Simulation summary

r2SCAN+U run on Zn₂FeScO₅ (#186) finished: largest site-resolved magnetic moment = 3.79 μB, saturation magnetization = 0.00 T, energy advantage of parallel spin alignment over the best alternative arrangement = -227.6 meV per magnetic atom
r2SCAN meta-GGA run on Mn₂GaN (#194) finished: largest site-resolved magnetic moment = 3.04 μB, saturation magnetization = 0.00 T, magnitude of the spin polarisation of the Fermi-level density of states = 0.00 %, energy advantage of parallel spin alignment over the best alternative arrangement = -184 meV per magnetic atom
r2SCAN meta-GGA run on Mn₄Cu₂AlGe (#107) finished: largest site-resolved magnetic moment = 3.77 μB, saturation magnetization = 0.00 T, magnitude of the spin polarisation of the Fermi-level density of states = 0.00 %, energy advantage of parallel spin alignment over the best alternative arrangement = -77 meV per magnetic atom
r2SCAN+U run on SrYCuFeO5 (P4mm) finished: largest site-resolved magnetic moment = 3.72 μB, saturation magnetization = 0.00 T, energy advantage of parallel spin alignment over the best alternative arrangement = -127 meV per magnetic atom
r2SCAN+U run on Ni₂InGaO₅ (#2) (remark: the magnetic order is undecided) finished: largest site-resolved magnetic moment = 1.70 μB, saturation magnetization = 0.06 T, energy advantage of parallel spin alignment over the best alternative arrangement = -23.7 meV per magnetic atom
r2SCAN+rVV10 run on CoNb₈Si₂Te₈ (#5) (remark: the magnetic order is undecided) finished: largest site-resolved magnetic moment = 1.75 μB, saturation magnetization = 0.04 T, magnitude of the spin polarisation of the Fermi-level density of states = 29 %, energy advantage of parallel spin alignment over the best alternative arrangement = 3 meV per magnetic atom
r2SCAN+U run on Mg₃CoFe₈O₁₆ (#122) finished: largest site-resolved magnetic moment = 4.03 μB, saturation magnetization = 1.42 T, energy advantage of parallel spin alignment over the best alternative arrangement = -31 meV per magnetic atom
r2SCAN meta-GGA run on Ti₂O₃ (#71) finished: largest site-resolved magnetic moment = 0.33 μB, saturation magnetization = 0.00 T
r2SCAN+U run on MgV₂O₃ (#164) finished: largest site-resolved magnetic moment = 2.17 μB, saturation magnetization = 0.00 T, energy advantage of parallel spin alignment over the best alternative arrangement = -288 meV per magnetic atom
r2SCAN meta-GGA run on SrFeSi (#187) finished: largest site-resolved magnetic moment = 2.84 μB, saturation magnetization = 0.00 T, energy advantage of parallel spin alignment over the best alternative arrangement = -120 meV per magnetic atom
r2SCAN+rVV10 run on Fe₃Sb₂ (#166) finished: largest site-resolved magnetic moment = 2.76 μB, saturation magnetization = 1.11 T, magnitude of the spin polarisation of the Fermi-level density of states = 71 %, energy advantage of parallel spin alignment over the best alternative arrangement = 20 meV per magnetic atom
r2SCAN+rVV10 run on Sc2VTe4 (Cm) finished: largest site-resolved magnetic moment = 2.46 μB, saturation magnetization = 0.00 T, energy advantage of parallel spin alignment over the best alternative arrangement = -25 meV per magnetic atom
r2SCAN+U+rVV10 run on GeW₂O₇ (#2) finished: largest site-resolved magnetic moment = 0.68 μB, saturation magnetization = 0.00 T, energy advantage of parallel spin alignment over the best alternative arrangement = -152 meV per magnetic atom
r2SCAN+rVV10 run on NbVS3 (P6322) (remark: the magnetic order is undecided) finished: largest site-resolved magnetic moment = 1.81 μB, saturation magnetization = 0.00 T, energy advantage of parallel spin alignment over the best alternative arrangement = -104 meV per magnetic atom
r2SCAN meta-GGA run on FeGaB (Cmcm) (remark: the magnetic order is undecided) finished: largest site-resolved magnetic moment = 2.03 μB, saturation magnetization = 0.65 T, magnitude of the spin polarisation of the Fermi-level density of states = 33 %, energy advantage of parallel spin alignment over the best alternative arrangement = 0.0 meV per magnetic atom
r2SCAN+U+rVV10 run on Pb₃MnO₄ (#176) finished: largest site-resolved magnetic moment = 3.99 μB, saturation magnetization = 0.00 T, energy advantage of parallel spin alignment over the best alternative arrangement = -17.5 meV per magnetic atom
r2SCAN+rVV10 run on MgMnTa₂Se₆ (#44) (remark: the magnetic order is undecided) finished: largest site-resolved magnetic moment = 4.41 μB, saturation magnetization = 0.03 T, magnitude of the spin polarisation of the Fermi-level density of states = 17 %, energy advantage of parallel spin alignment over the best alternative arrangement = -2 meV per magnetic atom
r2SCAN+rVV10 run on Cu₂HgBeO₅ (#63) finished: largest site-resolved magnetic moment = 0.33 μB, saturation magnetization = 0.00 T, magnitude of the spin polarisation of the Fermi-level density of states = 0.00 %
r2SCAN+U run on FeSbO₄ (#30) finished: largest site-resolved magnetic moment = 3.98 μB, saturation magnetization = 0.00 T, energy advantage of parallel spin alignment over the best alternative arrangement = -82 meV per magnetic atom
r2SCAN meta-GGA run on TiRuO₄ (#65) finished: largest site-resolved magnetic moment = 1.05 μB, saturation magnetization = 0.00 T, magnitude of the spin polarisation of the Fermi-level density of states = 0.00 %, energy advantage of parallel spin alignment over the best alternative arrangement = -84 meV per magnetic atom
r2SCAN+U run on BaTi₂O₄ (#11) finished: largest site-resolved magnetic moment = 0.65 μB
r2SCAN+rVV10 run on LaMnC (#129) (remark: the magnetic order is undecided) finished: largest site-resolved magnetic moment = 1.80 μB, saturation magnetization = 0.39 T, magnitude of the spin polarisation of the Fermi-level density of states = 28 %, energy advantage of parallel spin alignment over the best alternative arrangement = 5 meV per magnetic atom
r2SCAN meta-GGA run on LiCa6Ni3O12 (C2) finished: largest site-resolved magnetic moment = 1.90 μB, saturation magnetization = 0.00 T, energy advantage of parallel spin alignment over the best alternative arrangement = -3 meV per magnetic atom
r2SCAN meta-GGA run on MnRhZnSn (I-4m2) finished: largest site-resolved magnetic moment = 3.92 μB, saturation magnetization = 0.76 T, magnitude of the spin polarisation of the Fermi-level density of states = 3 %, energy advantage of parallel spin alignment over the best alternative arrangement = 29.2 meV per magnetic atom